Formula	System	Functional	Remark	Result
low-density a-InGaZnO4 model with ρ = 4.75 g·cm⁻³	Zn atom (bonded to 4 O; 2.66 Å from the defect) at interstitial H (charge -1; as H on metal; nearest metals Ga at 1.6 Å, In at 2.3 Å, Zn at 2.7 Å, Ga at 3.0 Å and Ga at 3.0 Å)	HSE06 on r²SCAN geometries	such values missed their lab check; a learned potential made the glass; usually not the lowest form at this charge; includes a lasting rearrangement of the glass	quadrupole coupling C_Q of ⁶⁷Zn -15.4 MHz
amorphous InGaZnO_x (In/Ga/Zn molar ratio 1/1/4)	Zn atom (bonded to 4 O; 3.88 Å from the defect) at interstitial H (charge -1; as H on metal; nearest metals Zn at 1.7 Å, Zn at 1.7 Å, In at 2.8 Å, Ga at 3.0 Å and Zn at 3.4 Å)	r2SCAN	such values missed their lab check; a learned potential made the glass; usually not the lowest form at this charge; the sign means little, as η is near 1	quadrupole coupling C_Q of ⁶⁷Zn 19.8 MHz; field-gradient asymmetry η 0.94
amorphous InGaZnO_x (In/Ga/Zn molar ratio 1/1/2)	Zn atom (bonded to 5 O at 1.98 to 2.31 Å), defect-free, melt-quenched sample 3	r2SCAN	such values missed their lab check; a learned potential made the glass	quadrupole coupling C_Q of ⁶⁷Zn -13.2 MHz; field-gradient asymmetry η 0.61
amorphous Ga-Zn oxide (Ga:Zn = 5:1)	Zn atom (bonded to 5 O at 1.95 to 2.14 Å), defect-free, quenched sample 2	LAK on r²SCAN geometries	such values missed their lab check; a learned potential made the glass	quadrupole coupling C_Q of ⁶⁷Zn 27.9 MHz
amorphous InGaZnO_x (In/Ga/Zn molar ratio 5/1/6)	Zn atom (bonded to 4 O; 2.85 Å from the defect) at interstitial H (charge -1; as a hydroxyl; nearest metals Zn at 2.3 Å, Zn at 2.4 Å, Zn at 2.8 Å, Zn at 2.8 Å and In at 2.8 Å)	LAK on r²SCAN geometries	such values missed their lab check; a learned potential made the glass; it may ionize in a larger cell; metals trap two of the electrons, and in HSE06 such forms are almost never as stable as charge +1; includes a lasting rearrangement of the glass	quadrupole coupling C_Q of ⁶⁷Zn -20.3 MHz
amorphous In-Zn oxide (In:Zn = 1:1)	Zn atom (bonded to 5 O; 2.11 Å from the defect) at an O vacancy (charge +2; the missing O was bonded to 3 In and 1 Zn; nearest metals Zn at 2.1 Å, In at 2.2 Å, In at 2.5 Å, In at 2.7 Å and Zn at 3.4 Å)	r2SCAN	such values missed their lab check; a learned potential made the glass	quadrupole coupling C_Q of ⁶⁷Zn -21.2 MHz; field-gradient asymmetry η 0.63
amorphous InGaZnO_x (In/Ga/Zn molar ratio 2/1/3)	Zn atom (bonded to 4 O; 3.50 Å from the defect) (the higher in coupling of 2 such) at interstitial H (charge -1; as H on metal; nearest metals In at 1.8 Å, In at 2.5 Å, In at 2.9 Å, In at 3.2 Å and Zn at 3.3 Å)	HSE06 on r²SCAN geometries	such values missed their lab check; a learned potential made the glass; usually not the lowest form at this charge	quadrupole coupling C_Q of ⁶⁷Zn 34.4 MHz
amorphous InGaZnO_x (In/Ga/Zn molar ratio 1/3/6)	Zn atom (bonded to 4 O; 3.48 Å from the defect) at an O vacancy (charge +2; the missing O was bonded to 2 Ga and 1 Zn; nearest metals Ga at 1.8 Å, Zn at 2.0 Å, Ga at 2.7 Å, Zn at 3.0 Å and Zn at 3.5 Å)	r2SCAN	such values missed their lab check; a learned potential made the glass; includes a lasting rearrangement of the glass; the sign means little, as η is near 1	quadrupole coupling C_Q of ⁶⁷Zn 21.2 MHz; field-gradient asymmetry η 0.90
amorphous In-Ga-Zn oxide (In:Ga:Zn = 2:1:1)	Zn atom (neighbours O at 1.97, 2.01, 2.03 and 2.49 Å; H at 1.66 Å; nearest metal Zn at 3.04 Å; 1.66 Å from the defect) at an O vacancy holding two H (charge 0; as two H on metals; the missing O was bonded to 1 In, 1 Ga and 2 Zn; nearest metals In at 1.9 Å, Ga at 2.0 Å, Zn at 2.1 Å, Zn at 2.2 Å and Zn at 3.6 Å)	LAK on r²SCAN geometries	such values missed their lab check; a learned potential made the glass; the sign means little, as η is near 1	quadrupole coupling C_Q of ⁶⁷Zn -18.3 MHz; field-gradient asymmetry η 0.93
non-crystalline In-Zn oxide of metal composition In:Zn = 1:3	Zn atom (bonded to 4 O; 2.41 Å from the defect) at interstitial H (charge +1; as a hydroxyl; nearest metals Zn at 2.1 Å, Zn at 2.4 Å, In at 2.6 Å, In at 2.7 Å and Zn at 2.7 Å)	LAK on r²SCAN geometries	such values missed their lab check; a learned potential made the glass; includes a lasting rearrangement of the glass	quadrupole coupling C_Q of ⁶⁷Zn 14.5 MHz
amorphous Ga-Zn oxide (Ga:Zn = 1:2)	Zn atom (bonded to 4 O; 3.26 Å from the defect) at interstitial H (charge +1; as a hydroxyl; nearest metals Zn at 2.5 Å, Zn at 2.5 Å, Zn at 2.5 Å, Zn at 2.9 Å and Ga at 2.9 Å)	r2SCAN	such values missed their lab check; a learned potential made the glass	quadrupole coupling C_Q of ⁶⁷Zn -14.0 MHz; field-gradient asymmetry η 0.49
non-crystalline Ga-Zn oxide of metal composition Ga:Zn = 2:1	Zn atom (neighbours O at 1.93, 1.99 and 2.09 Å; H at 1.72 Å; nearest metal Zn at 2.71 Å; 1.72 Å from the defect) at interstitial H (charge -1; as H on metal; nearest metals Zn at 1.7 Å, Zn at 1.8 Å, Zn at 1.9 Å, Ga at 3.1 Å and Ga at 3.5 Å)	r2SCAN	such values missed their lab check; a learned potential made the glass; usually not the lowest form at this charge; includes a lasting rearrangement of the glass	quadrupole coupling C_Q of ⁶⁷Zn -16.2 MHz; field-gradient asymmetry η 0.61
amorphous InGaZnO_x (In/Ga/Zn molar ratio 5/1/3)	Zn atom (bonded to 5 O at 1.91 to 2.24 Å), defect-free, melt-quenched sample 2	HSE06 on r²SCAN geometries	such values missed their lab check; a learned potential made the glass	quadrupole coupling C_Q of ⁶⁷Zn 20.6 MHz
amorphous InGaZnO_x (In/Ga/Zn molar ratio 4/2/3)	Zn atom (bonded to 4 O; to 5 O without the defect; 2.73 Å from the defect) at interstitial H (charge -1; as a hydroxyl; nearest metals Zn at 2.3 Å, Ga at 2.3 Å, Zn at 2.6 Å, Zn at 2.7 Å and In at 2.7 Å)	LAK on r²SCAN geometries	such values missed their lab check; a learned potential made the glass; metals trap two of the electrons, and in HSE06 such forms are almost never as stable as charge +1	quadrupole coupling C_Q of ⁶⁷Zn 36.1 MHz
non-crystalline In-Zn oxide of metal composition In:Zn = 1:2	Zn atom (bonded to 4 O at 1.92 to 2.10 Å), defect-free, melt-quenched sample 2	HSE06 on r²SCAN geometries	such values missed their lab check; a learned potential made the glass	quadrupole coupling C_Q of ⁶⁷Zn 25.7 MHz
amorphous In-Zn oxide (In:Zn = 1:5)	Zn atom (bonded to 5 O; 3.66 Å from the defect) at an O vacancy holding one H (charge -1; as H on metal; the missing O was bonded to 4 Zn; nearest metals Zn at 1.8 Å, Zn at 1.9 Å, Zn at 2.4 Å, Zn at 2.6 Å and Zn at 3.2 Å)	HSE06 on r²SCAN geometries	such values missed their lab check; a learned potential made the glass; it may ionize in a larger cell; metals trap two of the electrons, and in HSE06 such forms are almost never as stable as charge +1	quadrupole coupling C_Q of ⁶⁷Zn -13.2 MHz